Calculated properties

1. orthorhombic ZrTiAs2Te2 [#44], neutral Te-on-Ti antisite defect, 30-atom cell: r2SCAN density of states within about 0.4 eV of the Fermi level 0.283 states/eV per atom
2. (101)-oriented tetragonal Ti5Rh4Pt surface [#123], 11.4 Å film: PET-MAD-S 1.6 (machine-learned potential) surface energy 2.27 J/m²
3. Ti3MoCo2Cu2 [P4mm], neutral Cu vacancy (next to 4 Co and 5 Ti), 32-atom cell: PBEsol mean outward shift of the defect site's first shell of neighbours -0.045 Å, largest shift of a host atom 0.179 Å
4. Mn2FeC6N6 [P-31m], neutral N-on-C antisite, 30-atom cell: DD-r2SCANH theoretical gap between filled and empty levels 2.640 eV, net spin moment of the cell 1 μB, largest spin moment on one atom 4.536 μB
5. trigonal Cs2SrMnBr6 [#164]: r2SCAN (remark: doubtful) hole mass (harmonic mean over directions) 2.542 m_e
6. tetragonal Sr2IrCu3Ga4 [#115], neutral Cu-on-Ga antisite defect (site 3 of 3), 30-atom cell, from the pure elements: r2SCAN formation energy 1.32 eV
7. Ru2PtAl3, (101) slab, about 11 Å thick ({310} on the underlying cubic axes), with Si for the outermost Al: r2SCAN density of states within about 0.2 eV of the Fermi level 0.461 states/eV per atom
8. B1 indium nitride, Hg dopant on an In site, 1 in 16: HSE06 theoretical widest gap near the Fermi level 0.302 eV, theoretical gap between filled and empty levels 0.000 eV; vs lab value: undoped InN (phase not stated): band gap 0.7 eV (approximate, revised value)
9. Sc2GeS [R-3m]: PBEsol bulk modulus 90 GPa
10. tetragonal phosphonium bromide [#129], neutral missing H atom, 48-atom cell: SCAN+rVV10 theoretical widest gap near the Fermi level 2.936 eV, theoretical gap between filled and empty levels 1.218 eV
11. (11-20)-oriented trigonal Nb2Ru surface [#164], 4.5 Å film: HSE06 theoretical band gap 0.00 eV
12. (11-20)-oriented rhombohedral Ir3Co4 surface [#160], 5.2 Å film: r2SCAN (remark: doubtful) work function 4.77 eV
13. hexagonal Mg15Sb [#187], neutral Ar interstitial defect, 48-atom cell, Sb-rich: HSE06 (remark: doubtful: it includes the strain energy of another functional's geometry) formation energy 4.63 eV
14. tetragonal Ga5As4Sb [#82], Cd dopant on a Ga site (next to 4 As), 1 in 20: HSE06 theoretical widest gap near the Fermi level 1.012 eV, theoretical gap between filled and empty levels 0.000 eV
15. orthorhombic HfZr3C2N2 [#25]: HSE06 density of states within about 0.4 eV of the Fermi level 0.188 states/eV per atom
16. tetragonal Pd9Ni2Te [#123], neutral Pd-on-Ni antisite defect, 24-atom cell, from the pure elements: MACE-MPA-0 (machine-learned potential) formation energy -0.19 eV
17. (10-10)-oriented trigonal Ba2SrSb2 surface [#164], 9.9 Å film: TASK electron affinity 1.87 eV
18. (001)-oriented tetragonal MgY4Te5 surface [#87], 9.1 Å film: PBEsol work function 2.91 eV
19. (110)-oriented cubic Rb3RhH6 surface [#225], 6.1 Å film: r2SCAN+rVV10 (remark: doubtful: it includes the strain energy of another functional's geometry) surface energy 0.40 J/m²
20. BaIn6AlGa [P4mm]: MS-B86bl (remark: doubtful: the cell and its end members may not have kept one structure) energy of mixing from BaIn6Ga2 and BaIn6Al2 in the P4/mmm structure 3.316 meV/atom
21. monoclinic lithium hexafluorovanadate(III) [#15], neutral missing Li atom (site 5 of 5), 60-atom cell: HSE06 theoretical widest gap near the Fermi level 2.043 eV, theoretical gap between filled and empty levels 0.071 eV, net spin moment of the cell 11 μB, largest spin moment on one atom 1.637 μB
22. HgZn2Te3 [Cm]: r2SCAN lattice constant a 7.677 Å, lattice constant b 13.26 Å, lattice constant c 4.417 Å
23. (0001)-oriented hexagonal cadmium oxide surface [#194], 9.5 Å film: r2SCAN electron affinity 4.69 eV
24. monoclinic Ta4TiVO12 [#8]: HSE06 theoretical band gap 0.00 eV
25. tetragonal CuInSn2 [#123]: AM05 density of states within about 0.2 eV of the Fermi level 0.418 states/eV per atom
26. triclinic Ti3Nb2Ru5 [#2], Hf dopant on a Nb site, 1 in 6: r2SCAN density of states within about 0.4 eV of the Fermi level 0.610 states/eV per atom
27. (101)-oriented tetragonal Zr5AlPb2 surface [#140], 12.3 Å film: HSEsol work function 3.63 eV
28. Rh2Zn4GeSi [P-6m2]: PET-OMat-S (machine-learned potential) volume 15.3 Å³ per atom
29. monoclinic MgGa2Se2Te2 [#5], Li dopant on a Mg site, 1 in 5: PBEsol substitution energy 0.86 eV
30. tetragonal TaNi6Ga [#123], Nb dopant on a Ta site, 1 in 4: r2SCAN+SOC (remark: doubtful: the average over energy may be far from the value at the Fermi level itself, and can even change the other way) density of states within about 0.4 eV of the Fermi level 0.436 states/eV per atom
31. (101)-oriented bct tin surface [#139], 15.4 Å film: r2SCAN+SOC density of states within about 0.2 eV of the Fermi level 0.557 states/eV per atom
32. tetragonal MgLaAgSi2 [#119]: r2SCAN formation energy -0.51 eV per atom